Simulation summary

DFT (PBE) predicts that Zr2NbN3 (#139) (uniaxially strained by +1.5% along [001], zero transverse strain) has a D(E) averaged from about 0.2 eV below to about 0.2 eV above EF of 0.407 states/eV per atom, a strain-induced change in total energy of 3.937 meV per atom and a uniaxial stress (tension positive) of 7.141 GPa.

DFT (r2SCAN) predicts that Ge2VSbTe5 (#156) (+0.8% biaxial strain parallel to (0001)) has a D(E) averaged from about 0.2 eV below to about 0.2 eV above EF of 0.394 states/eV per atom, a spin polarization near the Fermi level of 84.05 % and a max. atomic spin moment ms of 2.328 μ_B.

r2SCAN+rVV10 gives LaMnPS (#129) (under 8 GPa) a D(E) averaged from about 0.2 eV below to about 0.2 eV above EF of 0.274 states/eV per atom, a spin polarization near the Fermi level of 9.51 % and a max. atomic spin moment ms of 1.900 μ_B.

DFT (PBEsol) gives L12 PtAu3 (#221) (+0.5% [111] uniaxial strain) (remark: doubtful: the k-mesh, or the interpolation on it, may be too coarse) a D(E) averaged from about 0.2 eV below to about 0.2 eV above EF of 0.468 states/eV per atom and an average vF of 6.832 10⁵ m/s.

rSCAN gives Nb2W2Mo (#12) (-3% biaxial strain parallel to (001)) a D(E) averaged from about 0.2 eV below to about 0.2 eV above EF of 0.463 states/eV per atom.

LDA (VWN) predicts that a nanosheet of WNbTe4 has a D(E) averaged from about 0.2 eV below to about 0.2 eV above EF of 0.718 states/eV per atom.

MS2 gives NbS2 (P-3m1) (on the lattice of PtS2) a D(E) averaged from about 0.2 eV below to about 0.2 eV above EF of 0.870 states/eV per atom and an average vF of 3.316 10⁵ m/s.

DFT (r2SCAN) predicts that NaZnSb (#129) has a D(E) averaged from about 0.2 eV below to about 0.2 eV above EF of 0.068 states/eV per atom.

DFT (PBE) predicts that CoNiSi4 (#123) (+2% biaxial strain parallel to (001)) has a D(E) averaged from about 0.2 eV below to about 0.2 eV above EF of 0.175 states/eV per atom.

DFT (PBEsol) predicts that Zr3SiO4 (#44) has a D(E) averaged from about 0.2 eV below to about 0.2 eV above EF of 0.323 states/eV per atom.

DFT-LDA gives FeMnCdPb (#99) (under 4.5 GPa) a D(E) averaged from about 0.2 eV below to about 0.2 eV above EF of 0.852 states/eV per atom, an average vF of 2.688 10⁵ m/s, a spin polarization near the Fermi level of -64.40 % and a max. atomic spin moment ms of 3.733 μ_B.

DFT (PBEsol) predicts that CuPt-ordered GaAs0.5Sb0.5 (#160) (-2.25% biaxial strain parallel to (0001), zero out-of-plane strain) has a D(E) averaged from about 0.2 eV below to about 0.2 eV above EF of 0.022 states/eV per atom, a strain-induced change in total energy of 12.95 meV per atom and an avg. in-plane stress (+ = tension) of -3.645 GPa.

DFT-LDA gives IrCu5 (R-3m) a D(E) averaged from about 0.2 eV below to about 0.2 eV above EF of 0.631 states/eV per atom.

rev-vdW-DF2 gives SnSiCrO6 (#146) a D(E) averaged from about 0.2 eV below to about 0.2 eV above EF of 0.448 states/eV per atom, a spin polarization near the Fermi level of 100 % and a max. atomic spin moment ms of 2.036 μ_B.

DFT (PBE) predicts that ZrPtAs2Cl2 (P2/m) (at 1.5 GPa) has a D(E) averaged from about 0.2 eV below to about 0.2 eV above EF of 0.372 states/eV per atom.

r2SCAN+rVV10 predicts that β-NiAs2 (+1.6% biaxial strain parallel to (001), zero out-of-plane strain) has a D(E) averaged from about 0.2 eV below to about 0.2 eV above EF of 0.377 states/eV per atom.